Formula  Symmetry  System  Method  Remark  Result
ferroelectric orthorhombic (Pca2_1) Hf<sub>0.75</sub>Zr<sub>0.25</sub>O<sub>2</sub> with 1.56% uncompensated oxygen vacancies (per O site)  -  fully relaxed at zero stress, one Hf<sub>24</sub>Zr<sub>8</sub>O<sub>63</sub> special quasirandom structure, uniform switching path that exchanges the polar and spacer layers  r2SCAN+rVV10  another path to the same state is lower  volume per cation site at the transition state 35.37 Å3; calculated bandgap (at the transition state) 1.8 eV
gas-phase dissociative ionization e⁻ + SbH2Et → SbH2 + C2H5⁺ + 2 e⁻  -  -  ωB97M-V//ωB97X-D3(BJ)  not checked against measurements  thermodynamic threshold (T = 0 K) 10.24 eV
W at the Σ7 (0001) twist GB in hcp Ru  -  1 solute atom per 1.33 nm²  r²SCAN  not checked against measurements  E(solute at its as-cleaved free-surface site) − E(solute on a substitutional site in bulk Ru) 0.05 eV
monoclinic HfO2  P21/c  F on O's site next to Si on Hf's site, charge +1, on the O site with 3 Hf at 2.04 to 2.14 Å  r²SCAN  such values missed their lab check, which had only other elements; the frozen core may make Hf's shifts 10 to 20% too large  initial-state Hf 4f core-level shift ΔE<sub>B</sub> with respect to the perfect crystal for the atom at 3.0 Å from the defect centre 0.06 eV; initial-state Hf 4f core-level shift ΔE<sub>B</sub> with respect to the perfect crystal for the atom at 3.2 Å from the defect centre 0.37 eV; initial-state Hf 4f core-level shift ΔE<sub>B</sub> with respect to the perfect crystal for the atom at 3.3 Å from the defect centre 0.31 eV; initial-state Hf 4f core-level shift ΔE<sub>B</sub> with respect to the perfect crystal for the atom at 3.9 Å from the defect centre 0.32 eV
CH<sub>3</sub>-terminated amorphous SiO<sub>2</sub> (4.1 Si-CH<sub>3</sub> nm⁻²)  -  F atom (in CHF2; bonded to C; one of 2 alike) of reacted CF2 (turned into CHF2 (with H from the slab, on C)), coverage 0.69 × 10¹⁴ cm⁻²  r2SCAN ΔSCF on r2SCAN+rVV10 geometries  not checked against measurements; one small patch, and a learned potential made the glass; other products may be lower  F 1s XPS chemical shift referenced to the F atom bonded to C in the free CF<sub>2</sub> molecule -3.61 eV; initial-state contribution to the F 1s core-level shift relative to F bonded to C in gas-phase CF<sub>2</sub> -2.48 eV; electronic relaxation part of the fluorine 1s XPS shift, referenced to F attached to C in CF<sub>2</sub> vapour -1.13 eV
Cl/Ag(100) with 6.0 Cl atoms nm⁻² adsorbed on the originally clean surface  -  reaction Cl(g) → Cl(surface), cell area 1.33 nm²  r2SCAN+rVV10  this method missed its lab check  ΔE<sub>r</sub> averaged over coverage from 0 to this value -3.43 eV
tetragonal (P42/nmc) ZrO<sub>2</sub>:La,H with La at a cation-site fraction of 6.25% and H at an anion-site fraction of 3.12%  -  fully relaxed, single Zr<sub>30</sub>La<sub>2</sub>O<sub>62</sub>H<sub>2</sub> SQS  r²SCAN  not checked against measurements  mean high-frequency relative permittivity 5.06
reaction Rh(Me-amd)(CO)2(g) + 6 N2O(g) → Rh(s) + 4 CO2(g) + 2 HCN(g) + 7/2 H2(g) + 6 N2(g)  -  Me-amd: N,N'-dimethylacetamidinate  ωB97M(2) with measured sublimation enthalpies  the same calculation in ωB97M-V missed its lab check  change in enthalpy on reaction, ΔH, at 298 K -16.07 eV
gaseous Ir(CO)  -  name: carbonyliridium  PBE0-D3(BJ)//ωB97X-D3(BJ)  not checked against measurements  vertical ionization potential 8.62 eV; adiabatic ionization energy 8.57 eV
complexation equilibrium [Cu(H<sub>2</sub>O)<sub>6</sub>]²⁺ + SO<sub>3</sub>²⁻ ⇌ [Cu(SO<sub>3</sub>)(H<sub>2</sub>O)<sub>3</sub>] + 3 H<sub>2</sub>O in water  -  ligand, in any protonation state: sulfite  r2SCAN-D4/SMD//B3LYP-D4 with 12 explicit outer waters  the same calculation in ωB97M-V/SMD missed its lab check; the method's mean absolute error on like measurements is 1.9 log units  lg K for complex formation at 25 °C 8.2
amorphous Ga-Zn mixed oxide with a molar Ga-to-Zn ratio of 1:1  -  O atom (bonded to 2 Ga and 1 Zn; 3.27 Å from the defect) at an O vacancy holding two H (charge 0; as two H on metals; the missing O was bonded to 2 Ga and 1 Zn; nearest metals Ga at 1.8 Å, Zn at 1.9 Å, Ga at 2.2 Å, Zn at 3.2 Å and Ga at 3.2 Å)  r²SCAN  such values missed their lab check; a learned potential made the glass  ¹⁷O quadrupolar coupling constant C_Q 4.90 MHz; asymmetry parameter of the nuclear quadrupole interaction 0.41
ZB InP  -  P interstitial, charge-state-specific ground-state geometry  DD-r2SCAN  -  Ω<sub>rel</sub> at q = 0 23.4 Å3; lower bound over defect orientations of the formation energy change per unit tensile biaxial strain in the (001) plane, defect charge 0 -109 meV/%; maximum dE_f/dε over defect orientations for biaxial tensile strain in the (001) plane, charge state 0 -66 meV/%; strain derivative of the defect formation energy for uniaxial stress along [110] (tensile strain positive), charge state 0, minimum over defect orientations -81 meV/%; strain derivative of the defect formation energy for uniaxial stress along [110] (tensile strain positive), charge state 0, maximum over defect orientations 6 meV/%
SiI(CH3)2 adsorbed on Mo(110)  -  -  rev-vdW-DF2  some starts fell apart, so it may be short-lived  q<sub>Bader</sub>(ads) -0.43 e; work function change upon adsorption at one adsorbate per 1.12 nm² -0.24 eV; maximum harmonic vibrational wavenumber of the adsorbate 3013 cm^-1
the aqueous oxidation of the Ge-H bond of Ge(GeH3)F2-H (a cluster model of germanium) by H2O2  -  3 further explicit waters, etchant at 1 mol/L, multistep oxidation  LC-ωPBE-D3(BJ)/SMD//B3LYP-D4  this method missed its lab check; in ωB97M-V/SMD it lies below a neighboring minimum, so is no barrier from that side  Gibbs free energy of the first transition state (Ge-O bond formation and 2 H transfers) relative to the separated reactants at 25 °C 48.5 kJ mol⁻¹
CH<sub>2</sub>CCH<sub>2</sub>* on Si-terminated t-WSi<sub>2</sub>(112)  -  -  rev-vdW-DF2  -  change in zero-point energy upon adsorption 0.07 eV; q<sub>Bader</sub>(ads) -1.87 e; work function change upon adsorption at one adsorbate per 1.24 nm² -0.39 eV; maximum harmonic vibrational wavenumber of the adsorbate 2969 cm^-1
one Ti atom on free-standing monolayer 1H-MoS2 with one S vacancy in the upper face  -  -  rev-vdW-DF2 on r2SCAN+rVV10 geometries  the same calculation in r2SCAN+rVV10 missed its lab check  adsorption energy at the most stable site, relative to the isolated atom (positive = bound) 5.57 eV; relative energy of the deepest site (zero: adatom on pristine sheet) -2.85 eV
ferroelectric LiNbO<sub>3</sub>  -  W incorporated on the Li sublattice  r2SCAN with HSE06 band edges  a further charge may be stable  most positive thermodynamically stable charge state 5 e; minimum stable charge state -1 e
C6H8 (1,3-cyclohexadiene) adlayer on Ir(111)  -  1.03 nm² cell, chd: 1,3-cyclohexadiene  rev-vdW-DF2  not checked against measurements; at best metastable in rev-vdW-DF2; a forced packing, past saturation  E<sub>ads</sub> per adsorbate at 3.9 nm⁻² (average, negative = bound) -1.29 eV
neutral Si–N bond hydrolysis in Si(OH)<sub>3</sub>–NHBH<sub>2</sub> (SiBN cluster model) in water  -  pure water, 3 explicit water molecules added, via the associative pathway  ωB97M-V/C-PCM//B3LYP-D4  this method missed its lab check; in ωB97M-V/SMD it lies below a neighboring minimum, so is no barrier from that side  Gibbs free energy of the first transition state (Si-O bond formation and 2 H transfers) relative to the separated reactants at 25 °C 100.3 kJ mol⁻¹
gaseous HfCl4(OH2)  -  name: aquatetrachlorohafnium  binary-encounter-Bethe (BEB) theory on Hartree-Fock orbitals with an ωB97M-V threshold  not checked against measurements; Hartree-Fock's electronic state may differ from DFT's  total electron-impact ionization cross section at 12 eV 0.165 Å²; total electron-impact ionization cross section at 15 eV 1.91 Å²; total electron-impact ionization cross section at 20 eV 6.33 Å²; total electron-impact ionization cross section at 30 eV 12.1 Å²; total electron-impact ionization cross section at 50 eV 16.8 Å²; total electron-impact ionization cross section at 70 eV 17.8 Å²
delta-Ni<sub>3</sub>Sb  -  (001)-oriented top face, current lying in the (001) plane and normal to [100], single-crystalline, specularity p = 0, a axis shorter than b  r2SCAN + a Boltzmann size-effect model  not checked against measurements; its bulk resistivity comes from a calculation that missed its lab check  electrical resistivity as a 5 nm thin film at 295 K 27.5 micro-ohm cm; electrical resistivity as a 10 nm thin film at 295 K 21.6 micro-ohm cm; electrical resistivity as a 20 nm thin film at 295 K 18.3 micro-ohm cm
F_O in amorphous In-Ga-Zn-O (In:Ga:Zn = 3:2:1)  -  O position, pre-defect bond distances (Å): 1.89 (Ga), 1.94 (Zn), 2.18 (In), 2.49 (In), E<sub>C</sub> − E<sub>F</sub> = 0, ref. ½F<sub>2</sub> and ½O<sub>2</sub>  r²SCAN  a learned potential made the glass; not checked against measurements; one site in one model; in a larger cell the conduction band may take its electrons  formation energy in charge state -1 2.27 eV
sixfold-coordinated site on ScF<sub>3</sub>(100)  -  reaction Sc* + 3 F* + 2 Al(CH3)3(g) → Sc vacancy + ScF(CH3)2(g) + 2 AlF(CH3)2(g) at a top Sc atom (originally bonded to 6 F), cell area 1.62 nm²  rev-vdW-DF2//r2SCAN+rVV10  r2SCAN+rVV10 missed its lab check on which materials etch; includes a rearrangement of the surface; the vacancy's form may be peculiar to r2SCAN+rVV10  overall reaction energy per atom removed 5.42 eV
SrTiO<sub>3</sub> crystallized in a perovskite lattice  -  (111) film clamped to the lattice of SrRuO3, space group Cc, pseudocubic axes a ≤ b ≤ c, single domain at 0 K and fixed strain  r2SCAN+rVV10 with PBEsol's Born charges and ε∞  this method missed its lab check; functionals disagree on whether it's polar; seems to include a switch that may be irreversible; the cell is polar, so this may be a frozen ferroelectric's response; omits the quantum motion that keeps real SrTiO3 non-polar  out-of-plane ε<sub>r</sub> between E = −1 and +1 MV/cm 310; induced polarization along the film normal at E = 1 MV/cm (stiffer bias polarity) 10.89 μC/cm2; energy density ∫E dP on charging to 1 MV/cm in the stiffer of the two out-of-plane directions 4.49 J/cm³